HISS run on missing O atom near the interface of amorphous SiO2 with amorphous InGaZnO4, at a depth of 2.2 Å in amorphous InGaZnO4 from interface 1 (remark: one site in one model; a metastable level in HSE06; the same calculation in HSE06 missed its lab check) finished: Fermi level above the amorphous InGaZnO4 VBM at which charge states +1 and 0 have equal formation energy = 2.34 eV